According to transition-state theory on rev-vdW-DF2//r2SCAN+rVV10, the ligand transfer F* + HCl → Cl* + HF, which hands Cl to a top Si atom (originally bonded to 3 O and 1 F) on amorphous SiO2 with 4.1 F per nm² (1.45 nm² cell) (remark: r2SCAN+rVV10 missed its lab check on barriers; one patch of a glass that a learned potential made) has a log10 of the reaction rate per free site (s⁻¹) from the gas at 1 Torr and 150 °C of -15.6, a log10 of the reaction rate per free site (s⁻¹) from the gas at 1 Torr and 250 °C of -12.1, a log10 of the reaction rate per free site (s⁻¹) from the gas at 1 Torr and 350 °C of -9.7, a lg(k/s⁻¹) at 150 °C, reactant already adsorbed of -8.9, a lg(k/s⁻¹) at 250 °C, reactant already adsorbed of -5.0 and a lg(k/s⁻¹) at 350 °C, reactant already adsorbed of -2.3. According to transition-state theory on rev-vdW-DF2//r2SCAN+rVV10, the reaction Ge2H6(g) + H* → GeH3* + GeH4(g) (exchange with a surface group; the molecule's Ge atom gives one of its own H atoms to the leaving group, and takes the surface's) at a surface Ge atom next to Ge on Si(001)-(2×1)-H surface (periodic surface cell, 2.36 nm²) (remark: not checked against measurements) has a log10 of the reaction rate per free site in s⁻¹ from the gas at 1 Torr and 400 °C of -5.3, a log10 of the reaction rate per free site in s⁻¹ from the gas at 1 Torr and 600 °C of -3.3, a log10 of the reaction rate per free site in s⁻¹ from the gas at 1 Torr and 800 °C of -2.0, a log10 of the reaction rate per free site in s⁻¹ from the gas at 1 Torr and 1000 °C of -1.0, a common logarithm of the rate constant in s⁻¹ for the adsorbed reactant to cross the barrier at 400 °C of 3.4 and a common logarithm of the rate constant in s⁻¹ for the adsorbed reactant to cross the barrier at 600 °C of 5.8.